{"formula": "N on O's site with added H near the interface of amorphous Al2O3 on amorphous InGa3Zn2O8", "case": "2.5 Å into the amorphous InGa3Zn2O8 from interface 1", "xc": "DFT-r2SCAN", "remark": "one site in one model; a metastable level in HSE06; the glass itself may hold the carrier; the passivant doesn't stay bonded at the defect; includes a wider rearrangement of the stack; an unsure charge correction; the same calculation in HSE06 missed its lab check", "thermodynamic transition level ε(+6/+5) relative to the valence band maximum of amorphous InGa3Zn2O8 [eV]": 1.02, "thermodynamic transition level ε(+5/+4) relative to the valence band maximum of amorphous InGa3Zn2O8 [eV]": 1.18, "thermodynamic transition level ε(+4/+3) relative to the valence band maximum of amorphous InGa3Zn2O8 [eV]": 1.62, "thermodynamic transition level ε(+3/+2) relative to the valence band maximum of amorphous InGa3Zn2O8 [eV]": 1.62, "thermodynamic transition level ε(+2/+1) relative to the valence band maximum of amorphous InGa3Zn2O8 [eV]": 1.40}
{"formula": "near-interface W_Ga in an a-HfO2/a-InGa3Zn2O8 stack", "case": "4-coordinated site (all O) in amorphous InGa3Zn2O8, 0.9 Å away from interface 2", "xc": "HISS", "remark": "one site in one model; the glass itself may hold the carrier; includes a wider rearrangement of the stack; not converged with the cell's size", "thermodynamic transition level ε(+3/+2) relative to the valence band maximum of amorphous InGa3Zn2O8 [eV]": 3.30}